{"formula": "trigonal SbGaN2", "sg": "P3m1, no. 156", "xc": "MACE-MPA-0 (machine-learned potential)", "volume per atom [Å^3/atom]": 17}
{"formula": "NbN", "sg": "P63mc", "xc": "DFT (LDA)", "electronic DOS in a window of about ±0.2 eV centered on the Fermi energy [states/eV per atom]": 0.299, "mean Fermi velocity ⟨v_F⟩ [10⁵ m/s]": 3.214}
{"formula": "trigonal AuSbSn2", "sg": "P-3m1, no. 164", "xc": "DFT-PBE", "remark": "doubtful", "mean Fermi velocity ⟨v_F⟩ [10⁵ m/s]": 9.676}
{"formula": "trigonal ordered W0.5Mo0.5N", "sg": "P-3m1, no. 164", "case": "[0001]–[1-100] shear strain: +0.75%", "xc": "DFT-PBE", "average nearest-neighbor distance ⟨d_NN⟩ [Å]": 2.179, "shortest W–X distance (X in the first shell) [Å]": 2.175, "maximum distance from W to its first-shell neighbors [Å]": 2.187}
{"formula": "cubic WS3", "sg": "Pm-3m, no. 221", "case": "+4.5% (001) biaxial strain", "xc": "DFT-r2SCAN", "remark": "doubtful", "minimum optical phonon frequency ω_min at the Γ point (imaginary modes negative) [cm⁻¹]": -183.2}
{"formula": "trigonal MoNbSnSe6", "sg": "P3m1, no. 156", "case": "under 8 GPa", "xc": "vdW-DF-cx", "volume per atom [Å^3/atom]": 20}
{"formula": "trigonal Sn2TiS3Se3", "sg": "P3m1, no. 156", "xc": "PBE+D3(BJ)", "volume per atom [Å^3/atom]": 23}
{"formula": "alpha-quartz SiO2", "xc": "r2SCAN+D3(BJ)", "remark": "doubtful: it includes the strain energy of another functional's geometry", "relative energy E_rel (reference: P41212 structure) [meV/atom]": -14.16}
{"formula": "hexagonal PbCrNb", "sg": "P-62m, no. 189", "xc": "PW91", "net spin moment [μB/atom]": 0.7}
{"formula": "B2 AlNi", "xc": "DFT-PBEsol", "unit-cell parameter a [Å]": 2.862, "calculated density [g/cm3]": 6.066, "average nearest-neighbor distance ⟨d_NN⟩ [Å]": 2.479, "measured": "a = 2.88 Å (CsCl type, 298 K), density = 5.86 g/cm³"}
{"formula": "L12 Ni3Si", "case": "+3.6% (111) biaxial strain", "xc": "PET-OMat-S (machine-learned potential)", "minimum optical phonon frequency ω_min at the Γ point (imaginary modes negative) [cm⁻¹]": 140.7}
{"formula": "orthorhombic TiZrPb2O6", "sg": "Amm2, no. 38", "xc": "SevenNet-l3i5 (machine-learned potential)", "minimum optical phonon frequency ω_min at the Γ point (imaginary modes negative) [cm⁻¹]": 18.46}
{"formula": "NaAuO2", "sg": "C2/m", "xc": "PW91", "calculated bandgap [eV]": 1.1}
{"formula": "B2 AlRh", "case": "under 5 GPa", "xc": "DFT-PBEsol", "unit-cell parameter a [Å]": 2.950, "calculated density [g/cm3]": 8.399, "average nearest-neighbor distance ⟨d_NN⟩ [Å]": 2.555, "shortest Rh–X distance (X in the first shell) [Å]": 2.555, "maximum distance from Rh to its first-shell neighbors [Å]": 2.555, "relative volume change [%]": -2.209, "measured": "AlRh (CsCl type, Pm-3m) at ambient pressure: a = 2.98 Å; AlRh (Pm-3m) at ambient pressure: density = 8.1 g/cm³ (X-ray)"}
{"formula": "rhombohedral SnCdSb2", "sg": "R3m, no. 160", "xc": "DFT-PBEsol", "unit-cell parameter a [Å]": 4.622, "unit-cell edge length c [Å]": 22.29, "calculated density [g/cm3]": 5.732, "average nearest-neighbor distance ⟨d_NN⟩ [Å]": 2.783, "shortest Sb–X distance (X in the first shell) [Å]": 2.733, "maximum distance from Sb to its first-shell neighbors [Å]": 2.917}
{"formula": "tetragonal GaBP2", "sg": "P-4m2, no. 115", "xc": "rSCAN", "remark": "without LO-TO splitting", "maximum zone-center phonon frequency (no LO-TO splitting) [cm⁻¹]": 684}
{"formula": "CdB2CSn", "sg": "Ima2", "case": "at 9 GPa", "xc": "DFT-PBE", "volume per atom [Å^3/atom]": 15}
{"formula": "NbS2", "case": "sheet", "xc": "DFT-PBEsol", "average nearest-neighbor distance ⟨d_NN⟩ [Å]": 2.460, "thickness between the outermost atoms [Å]": 3.114, "unit-cell parameter a [Å]": 3.300, "⟨d⟩ from the Nb site to its 6 NNs [Å]": 2.460}
{"formula": "cubic Al", "sg": "Fm-3m, no. 225", "xc": "DFT-PBEsol", "bulk modulus B_0 [GPa]": 83, "measured": "bulk modulus = 72.2 GPa (isothermal)"}
{"formula": "tetragonal InLi3", "sg": "I4/mmm, no. 139", "xc": "DFT-PBEsol", "formation energy [eV atom⁻¹]": -0.3}
{"formula": "orthorhombic PbTlI2Br", "sg": "Pmmm, no. 47", "xc": "MACE-MPA-0 (machine-learned potential)", "formation energy [eV atom⁻¹]": -0.8}
{"formula": "GaInN2", "sg": "R-3m", "xc": "RPBE", "formation energy [eV atom⁻¹]": 0.4}
{"formula": "Hf2TeSeS2", "case": "atomically thin sheet", "xc": "DFT (LDA)", "reciprocal of the direction-averaged inverse hole effective mass [m_e]": 0.196}
{"formula": "hexagonal AuLuGe", "sg": "P63mc, no. 186", "case": "-0.75% strain applied along the [11-20] axis", "xc": "DFT-PBE", "E_strained − E_unstrained [meV/atom]": 0.352, "uniaxial stress (tension positive) [GPa]": -0.707}